1. Sc6SiGeC2 (space group Fm-3m), +1.6% biaxial strain in the (001) plane: HSE06 hybrid DFT computed bandgap energy 0.00 eV
2. Ba2TlO3Br (space group P4/nmm): DD-r2SCANH computed bandgap energy 1.70 eV
3. Hf2SnS4Se2 (space group P3m1): HISS computed bandgap energy 1.61 eV
4. PtSi4C4Sn (space group P3m1), (11-20) plane strained biaxially by +0.5%: BLYP computed bandgap energy 0.00 eV
5. Zr3S2Se4 (space group P-3m1), (0001) plane strained biaxially by -1%: rVV10+SOC computed bandgap energy 0.00 eV
6. Sn2HfGeN4 (space group Cm), +3% uniaxial strain along [010], other dimensions held: HSE06 hybrid DFT computed bandgap energy 1.95 eV
7. SmCu2Ge2 (space group I4/mmm): HISS (remark: not the ground state) computed bandgap energy 0.00 eV
8. thortveitite-type Cd2V2O7: evGW0@r2SCAN computed bandgap energy 4.88 eV
9. 211 MAX phase V2AlC: HSE06 hybrid DFT computed bandgap energy 0.00 eV [lab value: band gap = 0 eV (MAX phase, a metal, no gap)]
10. KInSiGeO6 (space group C2): DD-r2SCANH computed bandgap energy 6.76 eV
11. NbS (space group P63/mmc), started as wurtzite: r2SCAN meta-GGA computed bandgap energy 0.00 eV
12. KMgCuS2 (space group P2/c): mBEEF computed bandgap energy 3.01 eV